First-principles data

At the optB88-vdW//rev-vdW-DF2 level, the reaction CCHCHCCHC* → CHCCHCHC* + C* on Rh(111) precovered with 3.0 I per nm² (1.01 nm² cell) (remark: not checked against measurements) shows a reaction energy (each species adsorbed separately) of 0.04 eV.

According to RPBE//r2SCAN+rVV10, the reaction HfCp2Me2 → Hf(C5H5)Me2* + C5H5* (HfCp2Me2 = bis(cyclopentadienyl)dimethylhafnium) on clean Cu(111) (0.88 nm² cell) (remark: not checked against measurements) has a reaction energy (from the separated reactants to the adsorbed products) of 1.91 eV.

At the r2SCAN+rVV10 level, the reaction O-H* + HfCl4 → O-HfCl3* + HCl at a full inhibitor layer of butanethiol (bound by BuSH + OH* → C4H9S* + H2O; 5.2 per nm²), less one molecule per cell, on amorphous InGaZnO4 film surface with an areal OH density of 6.9/nm² (1.16 nm² cell) (remark: not checked against measurements; one patch of a glass that a learned potential made; the separated products may be too high; the slab has a lower form) shows a reaction energy (from the separated reactants to the separated products) of -0.30 eV.

According to RPBE//rev-vdW-DF2, CH3Br* → CH3* + Br* on Al/Sc-terminated Al3Sc(111) (remark: not checked against measurements) has a reaction energy (each species adsorbed separately) of -1.41 eV.

At the r2SCAN+rVV10 level, the reaction Cl* + H* → HCl(g) (recombinative desorption) at the two atoms of one dimer (Si-Cl and Ge-H) on otherwise H-covered Si(001) with a (2×1) reconstruction (2.36 nm² cell) (remark: not checked against measurements) shows a reaction energy (to the separated products) of 2.70 eV.

According to r2SCAN+rVV10, the reaction [C6H6N]* + WCl5 → Cl* + [C6H6N]WCl4 at a full inhibitor layer of aniline (bound by aniline + OH* → C6H6N* + H2O; 4.5 per nm²) on amorphous Al2O3 film surface with an areal OH density of 7.2/nm² (1.11 nm² cell) (remark: not checked against measurements; one patch of a glass that a learned potential made; the slab has a lower form) has a reaction energy (from the separated reactants to the adsorbed products) of -0.84 eV and a reaction energy (from the separated reactants to the separated products) of -0.76 eV.

According to RPBE//rev-vdW-DF2, the reaction SiHCl* → SiCl* + H* on Si-terminated Mo5Si3(110) (remark: not checked against measurements) has a reaction energy (each species adsorbed separately) of -0.23 eV.

According to RPBE//rev-vdW-DF2, the reaction Pt(CH3)2* + O* → Pt(CH2)(CH3)* + OH* on the Pt(111) surface (remark: this method puts whole depositions too far uphill) has a reaction energy (each species adsorbed separately) of -0.19 eV.